Simulation summary

r2SCAN-D4//ωB97X-D3(BJ) run on ionizing collision of an electron with a free AsH₂ molecule producing AsH + H⁺ + 2e (remark: not checked against measurements) finished: Eth (thermochemical, 0 K) = 16.54 eV
ωB97M-V//ωB97X-D3(BJ) run on electron-attachment-induced cleavage of vapor-phase YBr₂(NH₂) into neutral YBr(NH₂) and the atomic bromine anion (remark: not checked against measurements) finished: Eth (thermochemical, 0 K) = 1.52 eV